[PBEsol on HSE06 geometries] low quartz (SiO₂), (B_Si–Mg_Si) defect complex, q = -2, S = 1/2, approximately C1 symmetry: N↑ − N↓ summed over all B atoms = -0.01 electrons, N↑ − N↓ summed over all Mg atoms = 0.00 electrons, N↑ − N↓ summed over all O atoms = 1.01 electrons, N↑ − N↓ summed over all Si atoms = 0.00 electrons
[scalar-relativistic ωB97M-V] Be + Au system (two neutral atoms in free space), different orbitals for different spins, lowest state found (remark: unlike r2SCAN's): net unpaired electron count at an internuclear distance of 0.25 Å = 1
[DFT (PBEsol)] Ru2Al3 (space group I4/mmm), antisite disorder, long-range order parameter 0.90, where 1 is ordered and 0 random: minimum interatomic distance r_min for Ru-Ru pairs = 2.56 Å, shortest Ru–Al distance = 2.36 Å, minimum interatomic distance r_min for Al-Al pairs = 2.58 Å
[DFT (r2SCAN)] amorphous InGaZnO4 (cooled at 270 K/ps), O atom (bonded to 2 In and 1 Ga; 3.82 Å from the defect) at an O vacancy holding one H (charge +1; as H on metal; the missing O was bonded to 2 In and 2 Zn; nearest metals Zn at 2.0 Å, Zn at 2.0 Å, In at 2.1 Å, Zn at 3.2 Å and Ga at 3.3 Å) (remark: such values missed their lab check; a learned potential made the glass; includes a lasting rearrangement of the glass): ¹⁷O NMR quadrupolar coupling parameter C_Q = 5.21 MHz, electric-field-gradient (EFG) asymmetry η = 0.52
[rev-vdW-DF2//PBE0-D3(BJ)] gas-phase reaction Ta(N(CH3)2)5 → Ta(CH3NCH2)(N(CH3)2)3 + HN(CH3)2 (remark: not checked against measurements): ΔHr(T = 298 K) = 97.2 kJ/mol
[DFT (r2SCAN)] asymmetric 25.3° tilt grain boundary about [0001], (1 -1 0 0)/(7 -4 -3 0) in hcp Ru (remark: not checked against measurements): specific grain boundary energy = 2.05 J m-2
[PBEsol on r2SCAN+rVV10 geometries] Y in place of Hf paired with a vacancy of O at the 180° domain wall on (010) in polar orthorhombic (Pca21) Hf0.5Zr0.5O2, with the tetragonal pattern reversed and the polar layers in register, which is locally Pbca, cations ordered in planes that alternate along c, charge +1, defect at (0, 0, 0) and (0.25, -0.25, 0.25) of the non-polar parent's cell, 3-fold O site, one defect per 53 Å² of wall, wall moving with oxygen crossing the cation plane (remark: not checked against measurements): ΔE‡ for motion of the undefected domain wall, same area of wall = 0.729 eV
[a collision-limit estimate on ωB97M(2)//PBE0-D3(BJ)] gas-phase reaction MoF(OH)4 → MoF(OH)3 + OH (remark: not checked against measurements): log10 of an upper bound on the high-pressure rate constant in s⁻¹ at 200 °C = -20.2, log10 of an upper bound on the high-pressure rate constant in s⁻¹ at 300 °C = -13.6, log10 of an upper bound on the high-pressure rate constant in s⁻¹ at 400 °C = -8.9
[r2SCAN molecular dynamics] Si(100)-(2×1), with one F on each dimer atom, one impact of a neutral 5 eV Cl atom, incident along the normal, on a line that passes 1.31 Å from Si 2.5 Å below the top and 0.63 Å from Si 3.9 Å below the top, slab at 0 K, at the moment of the greatest force on the projectile (remark: the total energy wasn't well conserved; one trajectory, not a mean): kinetic energy E_kin of the bombarding particle = 1.88 eV
[optB88-vdW on rev-vdW-DF2 geometries] bare monoclinic HfO₂(1̄11) substrate, ordered monolayer of the sulfonic acid C6H6O3S (R-SO3H → RSO3* + H*, R = phenyl, H* on a surface anion), 2.29 × 10¹⁴ molecules/cm², 1 per cell (remark: not checked against measurements): average reaction energy per adsorbate (uncoated surface and gas as reference, negative = favourable) = -3.76 eV
[DD-PBE0 on HSE06 geometries] cubic In₂O₃, Fᵢ center, charge 0, spin 1/2, about C1 symmetry, nucleus: In with 6 O at 2.16 to 2.26 Å and 1 F at 2.17 Å, 2.17 Å from the atom with the most spin (remark: the isotropic part lacks core polarization): ¹¹⁵In isotropic hyperfine constant = -66.2 MHz, ¹¹⁵In anisotropic HF coupling A_aniso (A∥ = A_iso + 2A_aniso) = -1.10 MHz
[transition-state theory on rev-vdW-DF2//r2SCAN+rVV10] amorphous Si₃N₄ with surface densities of 4.3 NH₂ and 4.3 NH per nm², HfCl4 adsorbed on a full inhibitor layer of methanesulfonic acid (bound by MeSO3H + NH2* → CH3SO3* + NH3; 3.4 per nm²), less one molecule per cell,, lateral cell area: 1.16 nm² (remark: not checked against measurements; a better pose may have been missed; one patch of a glass that a learned potential made; the slab has a lower form; with estimated vibrations): Arrhenius activation energy Ea,des for desorption of the intact molecule, T = 250 °C = 1.07 eV, log10(k_des/s⁻¹) for molecular desorption at 150 °C = 5.5, log10(k_des/s⁻¹) for molecular desorption at 250 °C = 7.9, log10(k_des/s⁻¹) for molecular desorption at 350 °C = 9.6
[DFT (r2SCAN)] amorphous Ga2O3, O atom (bonded to 3 Ga; 3.35 Å from the defect) at an O vacancy holding two H (charge +2; as one H on metal and a hydroxyl; the missing O was bonded to 4 Ga; nearest metals Ga at 1.8 Å, Ga at 2.1 Å, Ga at 2.2 Å, Ga at 2.4 Å and Ga at 3.3 Å) (remark: not checked against measurements; a learned potential made the glass; without the cell's charged background, about 0.2 eV higher per unit of positive charge; with the core hole its sign may differ): O 1s BE shift (initial state only) vs. mean O BE of the defect-free film = 0.31 eV, initial-state contribution to the O 1s binding energy shift, referenced to the same atom with no defect present = 0.11 eV
[DD-PBE0 on HSE06 geometries] alpha-GaN, (O_N–Vac_Ga) defect complex, net charge +1, electron spin 3/2, roughly Cs local symmetry (remark: a state with opposed spins is lower; the ground state is unsure): N↑ − N↓ summed over all Ga atoms = -0.02 electrons, N↑ − N↓ summed over all N atoms = 3.00 electrons, N↑ − N↓ summed over all O atoms = 0.02 electrons
[transition-state theory on r2SCAN+rVV10] amorphous Al2O3 with 7.2 OH per nm², carrying the product of O-H* + WCl5 → O-WCl4* + HCl, reaction WCl4* + H2 → WHCl3* + HCl, 1.11 nm² cell, gas at 10 Pa (remark: not checked against measurements; one patch of a glass that a learned potential made; the precursor's own reaction is doubtful; the slab has a lower form): Arrhenius activation energy of the reaction from the adsorbed state at 250 °C = 0.99 eV, log10 of the frequency factor for reaction of the adsorbed molecule in s⁻¹ at 250 °C = 11.7, log10 k_fwd (k_fwd in s⁻¹, adsorbed reactant) at 250 °C = 2.2, log10(k_rev/s⁻¹) at 250 °C = 8.0, Arrhenius activation energy of the gaseous product's desorption step, 250 °C = 0.42 eV, log10(A_des / s⁻¹) for the gaseous product at 250 °C = 15.2
[r2SCAN ΔSCF on r2SCAN+rVV10 geometries] clean Si-Co-Si trilayer-terminated CoSi₂(111), surface Si atom (bonded to 3 Co and Si, and to W of the adsorbate; level with the adsorbate-free surface's top heavy atom; one of 2 alike) beside reacted W(CO)6 (split into C5O5W (on Co and Si) and CO (on Co)), surface concentration Γ = 0.91 nm⁻² (remark: its lab check passed, but had no case like this; other products may be lower): Si 2p3/2 BE (vs. EF, one-point calibration to experiment) = 98.87 eV, Si 2p3/2 relative binding energy (substrate line set to zero) = -0.51 eV, Si 2p3/2 initial-state shift vs. the substrate line = -0.25 eV, final-state relaxation term in BE(Si 2p3/2) − BE(substrate Si 2p3/2) = -0.26 eV
[LC-ωPBE-D3(BJ)/SMD//B3LYP-D4] breaking of the silicon-silicon bond in SiH₂(OH)-Si(SiH₃)₃ (a molecular model of silicon) by HF under aqueous conditions, 3 extra explicit H2O, [etchant] = 1 M, associative pathway (remark: this method missed its lab check; the change with temperature is unreliable): log10 of the Eyring rate constant per bond (s⁻¹) at 80 °C and 1 M etchant = 1.3
[DLPNO-CCSD(T)/CBS//B3LYP-D4 plus ωB97M-V/SMD solvation] HCl-mediated Al–O bond scission in the Al₂O₃ model cluster Al(OH)₂(H₂O)-OAl(OH)₂(H₂O) in water, 3 extra explicit H2O, [preassociated etchant] = 1 M, via initial coordination of the entering group to the metal (remark: this method missed its lab check; the metal has fewer neighbors than in many solids, so may react far more easily than its film; the metal may hold too few waters; ωB97M-V's barriers on metals are below measured ones; forms with a further bridge, which can be much lower, were left out): Gibbs free energy of activation ΔG‡ at 25 °C for the greatest climb from the reactants or any previously reached minimum = 63.4 kJ/mol, log₁₀(k_TST/s⁻¹) per bond (25 °C, [preassociated etchant] = 1 M) = 1.7
[RPBE//rev-vdW-DF2] SiCl2 adsorbed on Si-terminated C49-TiSi2(021) (axes a < c < b) (remark: the same calculation in rev-vdW-DF2 missed its lab check on binding energies): ΔG of adsorption at 200 °C and a pressure of 10 Pa, harmonic adsorbate model = -0.18 eV, ΔG of adsorption at 300 °C and a pressure of 10 Pa, harmonic adsorbate model = 0.08 eV, ΔG of adsorption at 400 °C and a pressure of 10 Pa, harmonic adsorbate model = 0.33 eV
[HSE06 + Boltzmann transport with a constant mean free path] Ti₃B₄ (space group Immm), r2SCAN-relaxed structure, a < b < c (remark: the same calculation in r2SCAN missed its lab check; so anisotropic that a polycrystal's value can lie far from the mean): ordinary low-field Hall coefficient RH for B ∥ a at 295 K (negative for electrons) = 5.32 ×10⁻¹⁰ m³/C, 295 K ordinary Hall coeff. (low field, B along b, − for electrons, + for holes) = 1.10 ×10⁻¹⁰ m³/C, weak-field ordinary Hall constant at 295 K for a c-axis field (positive if hole-like) = -0.402 ×10⁻¹⁰ m³/C, ordinary ⟨RH⟩ (295 K, B → 0, orientation average) = 2.00 ×10⁻¹⁰ m³/C
[DFT (PBEsol)] Cd3In (space group Pm-3m) (remark: the lattice has imaginary phonons at 295 K in one or more functionals): cell parameter a = 4.450 Å
[DFT (r2SCAN)] interstitial Bi atom in amorphous hydrogenated silicon carbonitride, a-SiCN:H, containing 39 at.% H, charge q = 0, average of all cells (remark: the glass is a bond-switching model): Bader charge of bismuth (Bi) at the beginning of the diffusion hop = 0.35 e, net magnetic moment (spin) before the hop = 1 μB, NN distance of Bi (initial state, IS, of the migration path) = 2.29 Å, E_strain of the glass (initial state of migration) = 2.59 eV
[r2SCAN+rVV10] a 5-atom Ru cluster on Ag(111), lowest heaped or upright form (remark: its magnetic state differs between methods): minimum intra-cluster Ru-Ru bond length = 2.38 Å, shortest distance to a surface Ag atom = 2.70 Å, overall charge state of the cluster from Bader charge analysis = 0.27 e, ms of the cluster (Hirshfeld, net) = 8.7 μB, metal–support adhesion energy of the whole cluster, with the free cluster held in its adsorbed shape (positive if bound) = 7.28 eV
[HISS] interstitial H in amorphous In-Ga oxide (In:Ga = 3:1), Fermi level at the conduction band minimum, against ½H2 (remark: a learned potential made the glass; not checked against measurements): σ(E_f) over sites, q = +1 = 0.24 eV
[ωB97M-V//ωB97X-D3(BJ)] unimolecular decomposition InClI⁻ → Cl⁻ + InI in vacuum (remark: not checked against measurements): ΔE_diss(0 K) = 1.76 eV
[ωB97M-V//ωB97X-D3(BJ)] gas-phase dissociation ZnMeF⁺ → ZnMe⁺ + F (remark: not checked against measurements): ΔE_diss(0 K) = 2.09 eV
[DFT (r2SCAN)] Al vacancy on the Al-terminated (101) surface of D0_22 Al₃Ta, lowest-energy termination, no surface reconstruction (remark: not checked against measurements; this ideal face wouldn't be stable in equilibrium): Vineyard attempt frequency across [010] = 2.7 THz, magnitude of the imaginary mode frequency at the saddle point for the hop across [010] = 2.6 THz
[rev-vdW-DF2] SiCl on Ir(111): shortest Si-Ir distance (adsorbate Si, surface Ir) = 2.33 Å, Si–Cl bond distance in the adsorbate = 2.04 Å
[r2SCAN+rVV10] 3-layer stack of BN in Ab Bc Ca stacking, planes listed from the bottom, A/B/C for anions, doped via symmetric top and back gates, Fermi-Dirac smearing of 300 K, atomic coordinates frozen (remark: not checked against measurements): carrier fraction in layer 1 (counted from the bottom) at 3×10¹³ cm⁻² hole doping = 0.57, carrier fraction in layer 2 (counted from the bottom) at 3×10¹³ cm⁻² hole doping = 0.18, carrier fraction in layer 3 (counted from the bottom) at 3×10¹³ cm⁻² hole doping = 0.25, carrier fraction in layer 1 (counted from the bottom) at 1×10¹³ cm⁻² hole doping = 0.75, carrier fraction in layer 2 (counted from the bottom) at 1×10¹³ cm⁻² hole doping = 0.19, carrier fraction in layer 3 (counted from the bottom) at 1×10¹³ cm⁻² hole doping = 0.06
[r2SCAN-D4/SMD//B3LYP-D4 with no outer waters] the aqueous equilibrium [Pb(H2O)6]²⁺ + C3H2O4²⁻ ⇌ [Pb(C3H2O4)(H2O)3] + 3 H2O, ligand, in any protonation state: malonate (remark: the same calculation in ωB97M-V/SMD missed its lab check; the method's mean absolute error on like measurements is 8.8 log units): log K for binding at 25 °C = 13.1
[rev-vdW-DF2] I-covered RuAl(100) surface with Al termination (atomic I adlayer), simulation cell of 1.07 nm² in the surface plane (remark: not checked against measurements): E_form per adsorbate (mean, 6.5 nm⁻², I2(g) reference) = -1.76 eV, E_form per adsorbate (mean, 7.4 nm⁻², I2(g) reference) = -1.54 eV, E_form per adsorbate (mean, 8.4 nm⁻², I2(g) reference) = -1.38 eV
[LAK + Boltzmann transport with a constant mean free path] IrTe₂ (space group C2/m), r2SCAN-relaxed structure, b < c < a (remark: not checked against measurements): orbital MR (B ⊥ I, Bλ = 100 T nm, three-axis average) = 0.86 %, orbital MR (B ⊥ I, Bλ = 1000 T nm, three-axis average) = 32 %, longitudinal orbital MR (three-axis average, field × mean free path = 100 T nm) = 0.67 %, longitudinal orbital MR (three-axis average, field × mean free path = 1000 T nm) = 24 %